KI in Pm-3m, (110) surface, 9.2 Å film by PBE+D4 (remark: doubtful: it includes the strain energy of another functional's geometry) => surface energy 0.20 J/m^2 [expt.: KI (Fm-3m): surface energy = 0.139 J/m² ((001) face, extrapolated to 0 K, cleavage or contact angle)]
Bi1 Ge1 Sb1 Te4 in R3m, no. 160 by r²SCAN+rVV10 => calculated smallest valence-to-conduction band gap at the same k-point 0.661 eV [expt.: Bi1 Ge1 Sb1 Te4 (trigonal, R-3m): band gap = 0.2 eV]